Computed values

## CoMoN2 (No. 194)
r²SCAN results
bulk modulus K: 279 GPa

## BeCdPo2 (No. 122)
r2SCAN+rVV10 results
bulk modulus K: 44 GPa

## TaGeSi (No. 153)
r²SCAN results
bulk modulus K: 179 GPa

## Tm3Fe5O12 (Ia-3d)
r2SCAN+U+rVV10 results
bulk modulus K: 178 GPa

## In2VO4(AsO4) (No. 38)
r²SCAN results
bulk modulus K: 85 GPa

## Cs2Au (P42/mnm)
r²SCAN results
bulk modulus K: 6 GPa

## columbite-type NiNb2O6
r²SCAN results
bulk modulus K: 167 GPa

## ZrZnGe (No. 62)
r²SCAN results
bulk modulus K: 123 GPa